Simulation summary

Task: estimate the HSE06 result for C on B's site next to a vacancy of B in BN (space group F-43m) (charge -1, spin 1/2, about Cs symmetry, nucleus: B with 4 N at 1.48 to 1.60 Å, 3.05 Å from the atom with the most spin, mean of 2 alike) (remark: in a test radical the isotropic part was over 25% off the all-electron value).
Answer: isotropic ¹¹B hyperfine coupling a -3.15 MHz and axial ¹¹B hyperfine coupling b (A∥ = a + 2b) 0.67 MHz